DFT results

Compound	Symmetry	Case	Method	Remark	Result
3C-carborundum	-	Cu_Si, charge -1, 2 unpaired electrons, no free-carrier scattering	PBEsol (partly with r²SCAN force constants) + T-matrix and Boltzmann transport	the same calculation in r2SCAN missed its lab check on dopants that give free carriers; the defect's scattering is probably a little low; leaves out scattering by the defect's spin or reorientation; may not be converged in the phonon mesh; rough, as its electronic state depends on the k-points; sensitive to a small gap between the defect's levels	critical defect density n_c for a 10% loss of lattice thermal conductivity (LTC) at 300 K 7.5e+17 cm^-3; critical defect density n_c for a 50% loss of lattice thermal conductivity (LTC) at 300 K 1.6e+19 cm^-3
In-Ga-O in the amorphous phase (In:Ga at. ratio 1:2)	-	O atom (bonded to 1 In and 2 Ga at 1.85 to 2.10 Å) (the higher in coupling of 2 such), defect-free, quenched sample 8	r²SCAN with semicore states	such values missed their lab check; a learned potential made the glass	electric quadrupole coupling constant C_Q of the O-17 nucleus 5.20 MHz
solid phase of Be₄(NO₃)₆O	-	molecular crystal, space group P3, 3 formula units per primitive cell	r²SCAN-D4//rev-vdW-DF2	the same calculation in rev-vdW-DF2 missed its lab check on differences between like compounds	E_sub (no ZPE or thermal corrections) 119.1 kJ mol⁻¹; latent heat of sublimation at 298 K 114.3 kJ mol⁻¹; DFT-D4 dispersion term in the electronic sublimation energy 67.0 kJ mol⁻¹
monoclinic hafnium(IV) oxide	-	V_O-N_O complex, on the O site with 4 Hf neighbours at a mean 2.20 Å and the O site with 4 Hf neighbours at a mean 2.20 Å, net spin 0 μB at charge -1 and 1 μB at charge -2, in a metastable form at charge -2	r²SCAN	the pair isn't bound at some charges; one charge would lose its carrier to a band; from an extrapolated curve; such barriers missed their lab check, and real ones can be far lower	Marcus barrier height for electron trapping at the defect with charge -1 0.27 eV
CH3I adsorbed on Al-terminated Ni2Al3(10-11)	-	-	rev-vdW-DF2	this method missed its lab check on binding energies	harmonic ΔG_ads at 200 °C, 10 Pa 0.39 eV; harmonic ΔG_ads at 300 °C, 10 Pa 0.60 eV; harmonic ΔG_ads at 400 °C, 10 Pa 0.81 eV
elemental silicon	-	Fᵢ-Pt_Si complex, net spin 0 μB at charge +1 and 1 μB at charge 0, in a metastable form at charge 0	HISS	it has rearranged away from the named sites; such values missed their lab check	vertical emission energy for radiative capture of an electron by the defect in charge state +1 0.29 eV; vertical photoionisation energy for electron release from charge state 0 0.48 eV; vertical emission energy for radiative hole capture at charge state 0 0.94 eV; vertical optical ionization energy, hole to the valence band, initial charge state +1 1.13 eV
IrO2	P42/mnm	B trapped at a vacancy of Ir	r²SCAN+rVV10 on rescaled r²SCAN geometries	not checked against measurements	base-10 logarithm of the number of vacancies per host atom needed to bind half of the boron atoms at 100 °C -67.1; base-10 logarithm of the number of vacancies per host atom needed to bind half of the boron atoms at 400 °C -37.5; base-10 logarithm of the number of vacancies per host atom needed to bind half of the boron atoms at 800 °C -23.8
transition state for protolytic elimination of CH₄ from Al(CH₃)₃ + (CH₃)₂NNH₂ to form Al(CH₃N(CH₃)NH)(CH₃)₂ in the gas phase	-	singlet path	ωB97X-D3(BJ)	-	length of the Al-C bond being cleaved 2.17 Å; Mayer bond order of the breaking Al–C bond 0.59; length of the H-N bond being cleaved 1.33 Å; Mayer bond order of the breaking H–N bond 0.38; length of the forming Al–N bond 1.93 Å; MBO(Al···N) for the bond being formed 0.66